Calculated properties

alpha-Hf by r²SCAN → isotropic shear modulus 62.0 GPa, isotropic Young's modulus 157 GPa, isotropic Poisson's ratio 0.264, elastic constant C11 192 GPa, elastic constant C12 72.5 GPa, elastic constant C13 65.5 GPa [lab value: shear modulus 56 GPa (hcp, polycrystal, 298 K), Young's modulus 137 GPa (polycrystal, 298 K), Poisson's ratio 0.28 (Voigt-Reuss-Hill average from elastic constants), C11 181.1 GPa (hexagonal, single crystal, 293 K), C12 77 GPa, C13 66 GPa]